We ran DFT (PBEsol) on Sr2Ca2Mg (I4/mmm) (remark: without LO-TO splitting) and found that its highest zone-center phonon frequency is 171 cm-1.

We ran MS-B86bl on a (110) slab of AuNiSb (F-43m) (4.2 Å thick) and found that its density of states within about 0.2 eV of the Fermi level is 0.854 states/eV per atom.

We ran DFT-LDA on SrCaPtLi (Cm) and found that its density of states within about 0.4 eV of the Fermi level is 0.557 states/eV per atom.

When TiNi6Ge6 (P6/mmm) is calculated with DFT-LDA, the density of states within about 0.4 eV of the Fermi level is 0.651 states/eV per atom, the spin polarisation near the Fermi level is -0.22 % and the largest spin moment on one atom is 0.073 μB.